revPBE predicts that PdPt2 intermetallic (P-3m1, No. 164) has a mean density of states in a window of roughly ±0.2 eV centred on EF of 1.925 states/eV per atom and an average Fermi velocity of 3.276 10⁵ m/s.